Calculated properties

r²SCAN predicts that an O atom (bonded to 2 Ga and 1 Zn; 3.39 Å from the defect) at an O vacancy (charge +2; the missing O was bonded to 1 In and 2 Zn; nearest metals In at 2.2 Å, Zn at 2.4 Å, Zn at 2.5 Å, Ga at 2.7 Å and Ga at 2.8 Å) in InGaZnO4 in the amorphous phase (remark: such values missed their lab check; a learned potential made the glass) has a NQCC C_Q for ¹⁷O of 6.14 MHz and an EFG asymmetry parameter η of 0.44.